Calculated properties

KH$_2$PO$_3$Se (space group Cm) ([100]–[010] shear strain: +3.6%) was studied in mBJ (remark: doubtful), where its hole effective mass m$_h$* harmonically averaged over directions equals 3.594 m0.
Within PBEsol, K$_2$CdCl$_2$Br$_2$ (space group I4/mmm) (remark: doubtful) is found to have a hole effective mass m$_h$* harmonically averaged over directions of 1.539 m0.
W2S3Se (space group Cm) (+2.4% biaxial strain in the (100) plane) was studied in r²SCAN+rVV10, where its hole effective mass m$_h$* harmonically averaged over directions equals 0.603 m0.
C5H6N2O5 (space group P-1) (-2.4% biaxial strain in the (001) plane) was studied in r²SCAN+rVV10, where its hole effective mass m$_h$* harmonically averaged over directions equals 2.237 m0.
YLuSi$_2$O$_7$ (space group C2) (fixed YLuGe$_2$O$_7$ cell) was studied in mBJ (remark: doubtful), where its hole effective mass m$_h$* harmonically averaged over directions equals 3.785 m0.
Within PBEsol, CsMg3CdAs3 (space group Pmm2) is found to have a hole effective mass m$_h$* harmonically averaged over directions of 1.313 m0, a polycrystalline shear modulus in the Voigt-Reuss-Hill approximation of 18.78 GPa, a modulus of elasticity (Hill average) of 46.40 GPa, a ν (Hill average) of 0.235 and a polycrystalline longitudinal elastic wave velocity v$_l$ of 3.571 km/s.
Within WC, CsAsCl$_6$ (space group F$\bar{4}$3m) (fixed CsVCl$_6$ cell) (remark: doubtful) is found to have a hole effective mass m$_h$* harmonically averaged over directions of 2.984 m0.
C$_2$Cl$_4$N$_3$P (space group Cmcm) (at p = 0.5 GPa) was studied in r²SCAN+D3(BJ), where its hole effective mass m$_h$* harmonically averaged over directions equals 1.702 m0.
Within r2SCAN, Li$_4$In$_2$Al$_2$Se$_3$S$_5$ (space group P1) (remark: doubtful) is found to have a hole effective mass m$_h$* harmonically averaged over directions of 0.739 m0.
Within r²SCAN+D3(BJ), C10H7Sb3 (space group P-1) (remark: doubtful) is found to have a hole effective mass m$_h$* harmonically averaged over directions of 0.700 m0.
Zn$_2$OCl$_2$ (space group Fddd) ([001] axis strained uniaxially by +0.5%) was studied in PBEsol, where its hole effective mass m$_h$* harmonically averaged over directions equals 1.251 m0, its strain energy equals 0.128 meV atom⁻¹ and its longitudinal stress in uniaxial tension (+) or compression (−) equals 0.479 GPa.
tin(IV) oxide (SnO$_2$) (space group Ama2) was studied in TASK (remark: doubtful), where its hole effective mass m$_h$* harmonically averaged over directions equals 2.851 m0.